* CsZn4Ga5Te3Se9 (space group P1): r²SCAN+rVV10 bulk modulus 39 GPa
* monoclinic ordered Mg₀.₂₅Zn₁.₇₅ScTi₂TaO₁₀ (space group P2): r2SCAN bulk modulus 175 GPa